| Crystal | System | Functional | Remark | Result |
|---|---|---|---|---|
| gas-phase dissociation RhMeF2⁻ → RhMeF⁻ + F | - | ωB97M-V//ωB97X-D3(BJ) | not checked against measurements | E_diss at 0 K 4.70 eV |
| amorphous phase of In-Ga-Zn-O with 2:1:2 cation stoichiometry | In atom (bonded to 6 O; 3.63 Å from the defect) at interstitial H (charge -1; as H on metal; nearest metals Zn at 1.6 Å, Ga at 1.8 Å, In at 3.0 Å, Zn at 3.5 Å and In at 3.5 Å) | LAK on r2SCAN geometries | such values missed their lab check, which had only other elements; a learned potential made the glass; usually not the lowest form at this charge; includes a lasting rearrangement of the glass; the sign means little, as η is near 1 | ¹¹⁵In NQCC (C_Q) 151 MHz |